Simulation summary

barium copper sulfide fluoride (BaCuSF) (P4/nmm)
functional: LAK
directionally averaged hole effective mass (harmonic mean): 1.263 m_0

PtIrW2 (Pmm2)
functional: DFT-PBEsol
electron-phonon resistivity at 300 K: 12.1 μΩ-cm